| crystal | space group | case | method | remark | result |
|---|---|---|---|---|---|
| Ge2ScSbTe5 | Cm | - | r²SCAN | - | directionally averaged hole effective mass (harmonic mean) 0.192 m₀ |
| GeSiAs<sub>2</sub>O | Cc, monoclinic | (100) in-plane biaxial strain of -1.2% | PBEsol | - | directionally averaged hole effective mass (harmonic mean) 0.463 m₀; strain energy per atom 1.034 meV/atom; half-trace of the in-plane stress tensor (compression negative) -0.627 GPa |
| La<sub>2</sub>GaAlO<sub>6</sub> | P4/mmm, tetragonal | - | PBEsol | doubtful | directionally averaged hole effective mass (harmonic mean) 0.904 m₀ |
| Si<sub>2</sub>GeO<sub>6</sub> | C2, monoclinic | (001) in-plane biaxial strain of +2.4% | GLLB-SC | doubtful | directionally averaged hole effective mass (harmonic mean) 3.917 m₀ |
| H12CuSnN2O6 | P-1 | -1.5% biaxial strain in the (100) plane | MS2 | - | directionally averaged hole effective mass (harmonic mean) 2.475 m₀; maximum local spin moment 0.690 Bohr magnetons |
| Mg4CBr4 | I4/mmm | - | r²SCAN | doubtful | directionally averaged hole effective mass (harmonic mean) 0.520 m₀ |
| γ-Li3AsO4 | Pnma | +0.75% biaxial strain in the (001) plane | PBE | doubtful | directionally averaged hole effective mass (harmonic mean) 4.553 m₀ |
| Cu2GaScSe4 | I-4, No. 82 | - | PBEsol | doubtful | directionally averaged hole effective mass (harmonic mean) 0.811 m₀ |